With r2SCAN+rVV10, we obtain for a (110)-oriented TeOBr$_{2}$ surface [Imm2] a surface energy γ of 0.17 J/m².
With r2SCAN+rVV10, we obtain for a (510)-oriented La$_{5}$Zn$_{2}$O$_{2}$ surface [Ima2] a surface energy γ of 0.95 J/m².
With r²SCAN, we obtain for the (010) surface of InAlF4 [Pnma] (remark: may be polar) a surface energy γ of 1.64 J/m².
With r2SCAN+U, we obtain for a (10-14)-oriented SrBiFeTiO$_{6}$ surface [R3] a surface energy γ of 1.15 J/m².
Calculations on a (0001)-oriented Ga$_{2}$Al$_{4}$O$_{9}$ surface [P-3c1] with r²SCAN yield a surface energy γ of 1.52 J/m².
Calculations on the (010) surface of PtSnS [Pca21] with r2SCAN+rVV10 yield a surface energy γ of 0.86 J/m².
Calculations on the (0001) surface of Ca2SnGeO6 [R3] with r²SCAN yield a surface energy γ of 0.94 J/m².
Calculations on a (111)-oriented Li$_{2}$ZnGa surface [P-43m] with r²SCAN yield a surface energy γ of 0.81 J/m².
With r2SCAN+rVV10, we obtain for a (10-10)-oriented RaZrS$_{3}$ surface [P6$_{3}$/mmc] a surface energy γ of 0.42 J/m².
With r²SCAN, we obtain for a (051)-oriented Fe$_{2}$Pt$_{3}$ surface [Fdd2] a surface energy γ of 1.84 J/m².
Calculations on the (10-10) surface of WSiC2 [P63mc] with r²SCAN yield a surface energy γ of 2.53 J/m².
Calculations on a (31-3)-oriented Nb$_{19}$Ge$_{5}$ surface [P2/m] with r²SCAN yield a surface energy γ of 2.17 J/m².